DFT results

Calculations on Al on Sn's site next to In on Sn's site in rutile SnO2 (P42/mnm) (charge -1, spin 1/2, about Cs symmetry, nucleus: Sn with 6 O at 2.02 to 2.11 Å, 3.72 Å from the atom with the most spin) with HSE06 (remark: the isotropic part lacks core polarization) yield a tin-119 hyperfine tensor eigenvalue with the smallest absolute value of 15.3 MHz, an A(¹¹⁹Sn) principal value (middle in magnitude) of 16.3 MHz and a largest-magnitude principal value of the ¹¹⁹Sn hyperfine tensor of 16.7 MHz.